Calculated properties

formula & symmetry & case & functional & remark & result \\
\hline
amorphous Ga2O3 & - & Ga atom (bonded to 5 O; 2.52 Å from the defect) at an O vacancy holding two H (charge +2; as one H on metal and a hydroxyl; the missing O was bonded to 3 Ga; nearest metals Ga at 1.8 Å, Ga at 1.9 Å, Ga at 2.2 Å, Ga at 2.8 Å and Ga at 2.9 Å) & r²SCAN & not checked against measurements; a learned potential made the glass; without the cell's charged background, about 0.2 eV higher per unit of positive charge; with the core hole its sign may differ & initial-state Ga 1s core-level shift (CLS) from the mean Ga binding energy in the defect-free film -0.12 eV; initial-state Ga 1s core-level binding energy shift relative to the same atom in the defect-free structure -0.01 eV \\
InGaZnO$_{4}$ quenched into the amorphous state at 270 K ps⁻¹ & - & O atom (bonded to 2 In and 1 Zn; 2.13 Å from the defect) at an O vacancy (charge +2; the missing O was bonded to 1 In and 3 Zn; nearest metals Zn at 1.9 Å, Zn at 2.1 Å, In at 2.6 Å, Zn at 2.9 Å and Ga at 3.3 Å) & r²SCAN & not checked against measurements; a learned potential made the glass; includes a lasting rearrangement of the glass; without the cell's charged background, about 0.2 eV higher per unit of positive charge; with the core hole its sign may differ & initial-state O 1s core-level shift (CLS) from the mean O binding energy in the defect-free film -0.03 eV; initial-state O 1s core-level binding energy shift relative to the same atom in the defect-free structure 0.46 eV \\
hexagonal ZrPtAl & P$\bar{6}$2m & r²SCAN geometry & HSE06 + Boltzmann transport with a constant mean free path & the same calculation in r2SCAN missed its lab check; so anisotropic that a polycrystal's value can lie far from the mean & Hall carrier concentration n$_{H}$ at 295 K (from the magnitude of the mean R$_{H}$) 1.02 ×10²² cm⁻³; Hall mobility per nm of mean free path at 295 K 3.49 cm²/(V s) \\
gas-phase ion-pair formation e⁻ + Si(NMe2)3(OiPr) → Si(NMe2)2(OiPr)⁺ + NMe2⁻ + e⁻ & - & - & B2GP-PLYP-D3(BJ)//ωB97X-D3(BJ) & not checked against measurements & thermochemical threshold at 0 K 8.89 eV \\
Ge-I & - & $\mathrm{H_{i}}$ defect, charge +1, defect conc. 1E20 cm-3, w/o free-carrier scattering & HSE06 (partly with r²SCAN force constants) + T-matrix and Boltzmann transport & the same calculation in r2SCAN missed its lab check on dopants that give free carriers; rough, as an atom is too loosely held to be harmonic & drop in κ$_{lat}$ at room temperature 14 %; excess thermal resistivity at room temperature 2.5 m K/kW \\
wurtzite AlN with C replacing N at the 180° domain wall on (21$\bar{3}$0) & - & defect of charge -1, one per 82 Å² of domain wall, +2% biaxial strain at right angles to the polar axis, IDB* advancing by moving its pre-existing kinks (one every 2½ cells) & r²SCAN on r²SCAN+rVV10 geometries & not checked against measurements; uncorrected for its images' field, which can attract the wall & binding energy of the defect to the domain wall, positive for attraction 0.013 eV; unsigned energy difference of the defect between the two domains 0.000 eV \\
an O vacancy near the interface of amorphous HfO2 on amorphous SiO2 & - & 5.4 Å into the amorphous SiO2 from interface 1, total charge 0, reaction: Si-Si + H2 → Si-H + H-Si & r²SCAN+rVV10 & one path at one site in one model; the products have a lower arrangement; not checked against measurements & barrier height for the reverse reaction 1.71 eV; energy difference between final and initial states, E$_{f}$ − E$_{i}$ 1.55 eV \\
amorphous SiOCN with 11% H (modelled as Si40O40N18C10H14) & - & one H2 molecule, at one cell's bottleneck, in a ring of 11 Si, 5 N and 6 O atoms, centred 1.84 Å from the nearest atom of the undisturbed glass, closest contact H to H 1.86 Å & rev-vdW-DF2 on r²SCAN+rVV10 geometries & not checked against measurements; the glass is a bond-switching model; one of the path's saddles is unconfirmed, so the barrier may be too low & gas permeation barrier, taken as the maximum insertion energy along the easiest path through the glass with respect to the free gas 0.01 eV; bottleneck energy of the easiest diffusion path through the glass, relative to the most stable site 0.15 eV \\
CoAl-on-CoAl(110) thermal ALD (Al/Co-terminated starting surface, Co(CO)$_{3}$(NO) pulse then Al(CH$_{3}$)$_{3}$ pulse) & - & doses: 10 Pa for 2 s then 100 Pa for 10 s, with 5 s purges & a mean-field microkinetic model on rev-vdW-DF2 (worse than guessing on published processes) & this model missed its lab check; growth from the precursor alone may be false; the model has no sink for the precursor's carbon, so any that stays limits growth; saturation is unsure, as dense layers rebuild the surface; no growth of CoAl, with solid C favoured; that may be false, as this functional puts deposition too far uphill & net growth per cycle of aluminum at a deposition temperature of 100 °C 0.00 atoms/nm²; net growth per cycle of cobalt at a deposition temperature of 100 °C 0.00 atoms/nm² \\
bixbyite Sc$_{2}$O$_{3}$ & - & $\mathrm{H_{i}}$ defect, charge +1, C1 symmetry, atom: the defect's H, with 1 O and 1 Sc as neighbours & r²SCAN & - & Einstein wavenumber ν̃_E in the stiffest direction with the remaining atoms held fixed 2986 cm^-1; ν̃_E (intermediate-stiffness axis, all other atoms fixed) 1073 cm^-1; ν̃_E (softest axis, all other atoms fixed) 854 cm^-1 \\
TiCl$_{4}$ adsorbed on the amorphous HfO$_{2}$ surface carrying 6.7 OH per square nanometre & - & non-dissociative adsorption, θ = 0.84 nm⁻² & RPA+rSE@PBEsol//r²SCAN+rVV10 & not checked against measurements; one small patch, and a learned potential made the glass; a bond of the surface opens & adsorption energy, defined as E(adsorbate/surface) − E(surface) − E(free adsorbate) -2.21 eV \\
pair of neutral Ar and Ta atoms in vacuum & - & lowest state found, E(AB) − E(A) − E(B) & scalar-relativistic PBE0 & not checked against measurements; lacks spin-orbit coupling, which matters here & potential energy of interaction with the atoms 1 Å apart 141.9 eV; potential energy of interaction with the atoms 1.1 Å apart 93.76 eV; potential energy of interaction with the atoms 1.2 Å apart 62.55 eV; potential energy of interaction with the atoms 1.3 Å apart 42.10 eV; potential energy of interaction with the atoms 1.4 Å apart 28.52 eV; potential energy of interaction with the atoms 1.5 Å apart 19.36 eV \\